A Cu–Mg defect pair (Cu_i–Mg_Hf) in monoclinic HfO2 (P21/c, no. 14) (charge +2, spin 1/2, about C1 symmetry, nucleus: Cu with 4 O at 1.81 to 1.84 Å, 1 Mg at 2.49 Å and 1 Hf at 2.65 Å, part of the defect, 3.57 Å from the atom with the most spin) was studied in r2SCAN on HSE06 geometries (remark: transition-metal guests' couplings missed their lab check), where its A_iso(⁶³Cu) equals -10.7 MHz and its axial hyperfine parameter b of copper-63 (A∥ = a_iso + 2b) equals 1.02 MHz. A Cu–Sn defect pair (Cu_i–Sn_Si) in α-quartz SiO2 (P3221, no. 154) (charge 0, spin 1/2, about C1 symmetry, nucleus: Cu with 3 O at 1.97 to 2.05 Å, part of the defect, 3.0 Å from the atom with the most spin) was studied in HSE06 hybrid DFT (remark: transition-metal guests' couplings missed their lab check; this charge is never the stable one), where its A_iso(⁶³Cu) equals -20.8 MHz and its axial hyperfine parameter b of copper-63 (A∥ = a_iso + 2b) equals -4.29 MHz. Within r2SCAN on HSE06 geometries, Cu on Ga's site in zinc-blende GaP (F-43m) (charge 0, spin 1, about C3v symmetry, nucleus: Cu with 4 P at 2.27 to 2.32 Å, part of the defect and with the most spin) (remark: transition-metal guests' couplings missed their lab check; sensitive to the k-mesh; much of the isotropic part may be the PAW potential's error; rough, as it's sensitive to the k-mesh; the orbital term is left out, and may be large) is found to have an A_iso(⁶³Cu) of -73.7 MHz.